DFT results

We ran r2SCAN+rVV10 on Tl2MgUTe4 (#10) and found that its nearest neighbours (Mg–Te) is 3.00 Å, its nearest neighbours (U–Te) is 3.04 Å and its nearest neighbours (Tl–Te) is 3.40 Å. We ran r2SCAN meta-GGA on Sr2Ga3Si (Fmmm) and found that its nearest neighbours (Ga–Si) is 2.44 Å and its nearest neighbours (Sr–Ga) is 3.39 Å. We ran r2SCAN+rVV10 on C10H9N3O2 (#4) and found that its nearest neighbours (H–O) is 1.02 Å, its nearest neighbours (C–H) is 1.08 Å, its nearest neighbours (C–O) is 1.22 Å, its nearest neighbours (C–N) is 1.32 Å and its nearest neighbours (C–C) is 1.39 Å. When KMgCrBr6 (P-31c) is calculated with r2SCAN+U+rVV10, the nearest neighbours (Cr–Br) is 2.52 Å, the nearest neighbours (Mg–Br) is 2.65 Å and the nearest neighbours (K–Br) is 3.21 Å. When Ba3TiNb4O15 (Pc) is calculated with r2SCAN meta-GGA, the nearest neighbours (Ti–O) is 1.78 Å, the nearest neighbours (Nb–O) is 1.84 Å and the nearest neighbours (Ba–O) is 2.73 Å. We ran r2SCAN meta-GGA on MnCoB (Fmmm) and found that its nearest neighbours (B–B) is 2.10 Å, its nearest neighbours (Co–B) is 2.16 Å and its nearest neighbours (Mn–B) is 2.20 Å. We ran r2SCAN meta-GGA on ScZnGaSi (#47) and found that its nearest neighbours (Sc–Si) is 2.79 Å and its nearest neighbours (Zn–Ga) is 2.79 Å. We ran r2SCAN meta-GGA on Zr3Mn2Al6 (Pmmn) and found that its nearest neighbours (Mn–Al) is 2.56 Å, its nearest neighbours (Al–Al) is 2.62 Å and its nearest neighbours (Zr–Al) is 2.84 Å. When Zn2GeF6 (#162) is calculated with r2SCAN meta-GGA, the nearest neighbours (Zn–F) is 2.03 Å and the nearest neighbours (Ge–F) is 2.26 Å. We ran r2SCAN meta-GGA on LaIrGeN (#129) and found that its nearest neighbours (Ge–N) is 1.88 Å, its nearest neighbours (La–N) is 2.35 Å and its nearest neighbours (Ir–Ge) is 2.42 Å. We ran r2SCAN meta-GGA on Ba3TmRu2O9 (#194) and found that its nearest neighbours (Ru–O) is 1.93 Å, its nearest neighbours (Tm–O) is 2.18 Å and its nearest neighbours (Ba–O) is 2.86 Å. We ran r2SCAN meta-GGA on Cu5AgZn2 (Amm2) and found that its nearest neighbours (Cu–Zn) is 2.53 Å, its nearest neighbours (Cu–Cu) is 2.54 Å and its nearest neighbours (Cu–Ag) is 2.62 Å. When NaCaBr3 (#148) is calculated with r2SCAN+rVV10, the nearest neighbours (Ca–Br) is 2.86 Å and the nearest neighbours (Na–Br) is 2.89 Å. We ran r2SCAN meta-GGA on YSc5Cu6 (#71) and found that its nearest neighbours (Sc–Cu) is 2.74 Å and its nearest neighbours (Y–Cu) is 2.94 Å. We ran r2SCAN meta-GGA on SrIrAs (#198) and found that its nearest neighbours (Ir–As) is 2.37 Å and its nearest neighbours (Sr–Ir) is 3.27 Å. We ran r2SCAN meta-GGA on MgRhSi3 (#44) and found that its nearest neighbours (Rh–Si) is 2.37 Å and its nearest neighbours (Mg–Rh) is 2.89 Å. When Sc3Cu4Ge2Si2 (#71) is calculated with r2SCAN meta-GGA, the nearest neighbours (Cu–Si) is 2.33 Å, the nearest neighbours (Cu–Ge) is 2.45 Å, the nearest neighbours (Sc–Si) is 2.85 Å and the nearest neighbours (Sc–Cu) is 2.86 Å. When Sr2NiAuIn4 (Amm2) is calculated with r2SCAN meta-GGA, the nearest neighbours (Ni–In) is 2.67 Å, the nearest neighbours (Au–In) is 2.83 Å, the nearest neighbours (Sr–Ni) is 3.12 Å and the nearest neighbours (Sr–Au) is 3.20 Å. We ran r2SCAN meta-GGA on Li3PdNp2S6 (C2/m) and found that its nearest neighbours (Li–S) is 2.56 Å, its nearest neighbours (Pd–S) is 2.60 Å and its nearest neighbours (Np–S) is 2.66 Å. When TaV2Mn3 (#123) is calculated with r2SCAN meta-GGA, the nearest neighbours (V–Mn) is 2.54 Å and the nearest neighbours (Ta–Mn) is 2.77 Å. We ran r2SCAN meta-GGA on CaAu6Bi2 (#156) and found that its nearest neighbours (Au–Au) is 2.80 Å, its nearest neighbours (Au–Bi) is 3.22 Å and its nearest neighbours (Ca–Au) is 3.29 Å. When ordered PtGe0.5Si0.5 (#11) is calculated with r2SCAN meta-GGA, the nearest neighbours (Pt–Si) is 2.40 Å and the nearest neighbours (Pt–Ge) is 2.51 Å. When KNi2P2 (#12) is calculated with r2SCAN meta-GGA, the nearest neighbours (Ni–P) is 2.20 Å and the nearest neighbours (K–P) is 3.27 Å. We ran r2SCAN meta-GGA on NbRu6Al5 (#71) and found that its nearest neighbours (Ru–Al) is 2.59 Å and its nearest neighbours (Nb–Ru) is 2.64 Å. We ran r2SCAN+rVV10 on AgIrI4 (C2/m) and found that its nearest neighbours (Ir–I) is 2.69 Å and its nearest neighbours (Ag–I) is 2.99 Å. When W4Cr (#87) is calculated with r2SCAN meta-GGA, the nearest neighbours (W–Cr) is 2.67 Å. We ran r2SCAN meta-GGA on Ni5AlP (#123) and found that its nearest neighbours (Ni–P) is 2.21 Å, its nearest neighbours (Ni–Al) is 2.51 Å and its nearest neighbours (Ni–Ni) is 2.51 Å. When MgZn2Br6 (#15) is calculated with r2SCAN+rVV10, the nearest neighbours (Zn–Br) is 2.39 Å and the nearest neighbours (Mg–Br) is 2.58 Å. When Ca3Pd6In2 (Im-3m) is calculated with r2SCAN meta-GGA, the nearest neighbours (Pd–In) is 2.70 Å and the nearest neighbours (Ca–Pd) is 2.96 Å. When Er2Ni2In (P4/mbm) is calculated with r2SCAN meta-GGA, the nearest neighbours (Ni–Ni) is 2.46 Å, the nearest neighbours (Er–Ni) is 2.78 Å and the nearest neighbours (Ni–In) is 2.92 Å. When Ni2IrPt (#166) is calculated with r2SCAN meta-GGA, the nearest neighbours (Ni–Ir) is 2.57 Å and the nearest neighbours (Ni–Pt) is 2.63 Å. We ran r2SCAN meta-GGA on Nb10Ga6N (#162) and found that its nearest neighbours (Nb–N) is 2.22 Å, its nearest neighbours (Nb–Nb) is 2.63 Å and its nearest neighbours (Nb–Ga) is 2.68 Å.